First-principles data

Formula & Case & Method & r(Cr-C) (center to ligand) [Å] & d(Cr–P) [Å] & min ∠C-Cr-C [deg] & Maximum bond angle θ(C-Cr-C) [deg] & Smallest C–Cr–P bond angle [deg] & Largest ∠C–Cr–P [deg] \\
\hline
gaseous Cr(CO)4(PF3)⁻ & doublet, anion of: tetracarbonyl(trifluorophosphine)chromium & ωB97X-D3(BJ) & 1.872 & 2.079 & 89 & 169 & 95 & 97 \\
gaseous Cr(CO)5(PF3) & name: pentacarbonyl(trifluorophosphine)chromium & ωB97X-D3(BJ) & 1.902 & 2.191 & 90 & 180 & 89 & 179 \\